Computed values

Calculations on tetragonal TiIrAl5 [P4/mmm] with r2SCAN yield a states at Fermi level with spin-orbit coupling of 0.41 per eV per atom and a cohesive energy with spin-orbit coupling of 4.74 eV/atom.
Calculations on monoclinic Ba2AuSi2 [C2/m] with r2SCAN yield a states at Fermi level with spin-orbit coupling of 0.46 per eV per atom.
With r2SCAN, we obtain for orthorhombic BaMg5Sn2 [Immm] a states at Fermi level with spin-orbit coupling of 0.23 per eV per atom.
Calculations on monoclinic Tl3Cr2UTe6 [C2/m] with r2SCAN+rVV10 yield a states at Fermi level with spin-orbit coupling of 0.29 per eV per atom.
With r2SCAN+rVV10, we obtain for hexagonal TaWSe4 [P-6m2] a states at Fermi level with spin-orbit coupling of 0.32 per eV per atom.
Calculations on tetragonal LaGdIr2P2O2 [P4mm] with r2SCAN yield a states at Fermi level with spin-orbit coupling of 0.28 per eV per atom.
Calculations on Mg4Au5Zn [P4/mmm] with r2SCAN yield a states at Fermi level with spin-orbit coupling of 0.28 per eV per atom.
With r2SCAN, we obtain for orthorhombic HfZnAl4 [Cmmm] a states at Fermi level with spin-orbit coupling of 0.35 per eV per atom and a cohesive energy with spin-orbit coupling of 3.85 eV/atom.
Calculations on tetragonal Mg4IrPd3 [P4/mmm] with r2SCAN yield a states at Fermi level with spin-orbit coupling of 0.28 per eV per atom.
Calculations on cubic ZrTaAl4 [F-43m] with r2SCAN yield a states at Fermi level with spin-orbit coupling of 0.38 per eV per atom and a cohesive energy with spin-orbit coupling of 4.99 eV/atom.
Calculations on Nd5Sb3 [P63/mcm] with r2SCAN+rVV10 yield a states at Fermi level with spin-orbit coupling of 0.84 per eV per atom.
Calculations on orthorhombic Hf4O [Cmce] with r2SCAN yield a states at Fermi level with spin-orbit coupling of 0.45 per eV per atom and a cohesive energy with spin-orbit coupling of 6.56 eV/atom.
Calculations on monoclinic Mn2PtAu4 [C2/m] with r2SCAN yield a states at Fermi level with spin-orbit coupling of 0.32 per eV per atom.
Calculations on cubic YPdAuIn [F-43m] with r2SCAN yield a states at Fermi level with spin-orbit coupling of 0.47 per eV per atom.
With r2SCAN, we obtain for orthorhombic Ba2PtSi3 [Fmmm] a states at Fermi level with spin-orbit coupling of 0.53 per eV per atom.
Calculations on tetragonal GdAu2Si2 [I4/mmm] with r2SCAN yield a states at Fermi level with spin-orbit coupling of 0.24 per eV per atom.